First-principles data

Formula & Theory & Remark & Result \\
\hline
crystalline Zr₃TaN₄/amorphous HfO₂, with 4.5 O/nm² at the interface & DFT (r2SCAN) & a learned potential made the glass & work function Φ of the detached electrode 5.593 eV \\
crystalline AlTi/amorphous ZrO₂, with 7 O/nm² at the interface & DFT (r2SCAN) & a learned potential made the glass & work function Φ of the detached electrode 4.479 eV; W_sep (unrelaxed) 3.026 J/m^2 \\